{"compound": "molybdenum nickel phosphide (MoNiP)", "space_group": "Pnma", "method": "DFT (r2SCAN)", "Mo 4d PDOS at E_F (states/eV/Mo atom)": 1.34, "Ni 3d PDOS at E_F (states/eV/Ni atom)": 0.52, "P 3p PDOS at E_F (states/eV/P atom)": 0.15}
{"compound": "CuTa2O6", "space_group": "Immm", "method": "r2SCAN+U", "Cu 3d orbital occupancy per atom": 9.2, "centre of gravity of the occupied Cu 3d states with respect to the top of the valence band [eV]": -3.43, "Ta 5d orbital occupancy per atom": 2.3, "centre of gravity of the occupied Ta 5d states with respect to the top of the valence band [eV]": -3.85, "O 2p orbital occupancy per atom": 4.9, "centre of gravity of the occupied O 2p states with respect to the top of the valence band [eV]": -2.58}
{"compound": "Mn3B7O13F", "space_group": "R3c", "method": "r2SCAN+U", "EFG V_zz (Mn) [×10²¹ V/m²]": 6.42, "Mn-site field-gradient asymmetry parameter": 0.43, "absolute value of the nuclear quadrupole coupling constant of manganese [MHz]": 51.2, "frequency of the uppermost Mn NQR line [MHz]": 14.9, "EFG V_zz (F) [×10²¹ V/m²]": -4.60, "F-site field-gradient asymmetry parameter": 0.01}
{"compound": "Na2LiGdBr6", "space_group": "R3", "method": "r2SCAN+rVV10", "V/N [Å³/atom]": 28.7}
{"compound": "Cs2KNaSn4 intermetallic", "space_group": "Cmcm", "method": "DFT (r2SCAN)", "smallest tin–tin separation d_min [Å]": 2.94, "NN Na–Sn separation [Å]": 3.23, "NN K–Sn separation [Å]": 3.84, "NN Cs–Sn separation [Å]": 3.85}
{"compound": "Ba3Bi2O", "space_group": "Cmcm", "method": "r2SCAN+rVV10", "E_f [eV/atom]": -1.66}
{"compound": "cesium rubidium potassium iodide (CsRb2KI4)", "space_group": "P2/m", "method": "r2SCAN+rVV10 shifted to the HSE06 gap", "direct absorption onset at α = 1 μm⁻¹ [eV]": 4.91, "calculated absorption edge offset above E_g [eV]": 0.02, "direct absorption onset at α = 10 μm⁻¹ [eV]": 5.66, "α at 589 nm (direct transitions only) [per μm]": 0.00, "photovoltaic efficiency limit of a 0.5 μm film from direct optical transitions [%]": 0.0}
{"compound": "tantalum vanadium oxide (Ta2VO6)", "space_group": "C2/m", "method": "r2SCAN+U", "electron effective mass m* [m₀]": 1.40}